At the r²SCAN + Boltzmann transport level, Pt2Mo-type VNi₂ (remark: this method missed its lab check) shows a ρ_ph along the a axis at 673 K of 23.0 micro-ohm cm, a ρ_b(673 K), phonon-limited of 32.2 micro-ohm cm, a ρ_ph along the c axis at 673 K of 100 micro-ohm cm and a directionally averaged electron-phonon resistivity at 673 K of 35.5 micro-ohm cm.

At the r²SCAN + Boltzmann transport level, C54 TiGe₂ (with a the shortest axis and c the longest) (remark: this method missed its lab check) shows a ρ_ph along the a axis at 673 K of 31.3 micro-ohm cm, a ρ_b(673 K), phonon-limited of 37.5 micro-ohm cm, a ρ_ph along the c axis at 673 K of 33.1 micro-ohm cm and a directionally averaged electron-phonon resistivity at 673 K of 33.7 micro-ohm cm.

According to r²SCAN + Boltzmann transport, D022 Al₃Hf (D022 structure) (remark: this method missed its lab check) has a ρ_ph along the a axis at 673 K of 22.6 micro-ohm cm, a ρ_ph along the c axis at 673 K of 24.6 micro-ohm cm and a directionally averaged electron-phonon resistivity at 673 K of 23.3 micro-ohm cm.

According to PBEsol + Boltzmann transport, Ta2Si in I4/mcm (remark: the same calculation in r2SCAN missed its lab check) has a ρ_ph along the a axis at 673 K of 107 micro-ohm cm, a ρ_ph along the c axis at 673 K of 64.9 micro-ohm cm and a directionally averaged electron-phonon resistivity at 673 K of 87.8 micro-ohm cm.